Zn2(NH2)F3 (P21)
functional: HSE06
cell volume per atom: 15.5 A^3/atom